r2SCAN meta-GGA run on Ba3Ga4Sn2 (C2/m, no. 12) finished: atomic volume = 31 Å³/atom
r2SCAN+D3(BJ) run on Hf2ZrSe4Te2 (P-3m1, no. 164), biaxial ε_∥ = +1.5%, (0001) plane finished: atomic volume = 28 Å³/atom
PET-OMat-S (machine-learned potential) run on In13C2 (R-3m, no. 166) finished: atomic volume = 30 Å³/atom
r2SCAN meta-GGA run on NbMo8 (I4/mmm), -0.5% biaxial strain in the (001) plane finished: atomic volume = 16 Å³/atom